1. As2CaRhRu in I-4m2, tetragonal: PET-MAD-S 1.6 (machine-learned potential) isotropic shear modulus μ (Hill approximation) 31.65 GPa, VRH-averaged elastic modulus E 82.55 GPa, elastic modulus C11 175.1 GPa, elastic modulus C12 68.54 GPa, elastic modulus C13 52.61 GPa, elastic modulus C33 56.73 GPa
2. Ca2Te4Th in Cmmm, orthorhombic: SevenNet-0 (machine-learned potential) isotropic shear modulus μ (Hill approximation) 14.24 GPa, VRH-averaged elastic modulus E 35.99 GPa, ν (Hill average) 0.264, longitudinal wave velocity of the polycrystalline aggregate 2.915 km s⁻¹, transverse sound velocity v_t of the polycrystalline aggregate 1.651 km s⁻¹, Debye temperature (elastic) 163.5 K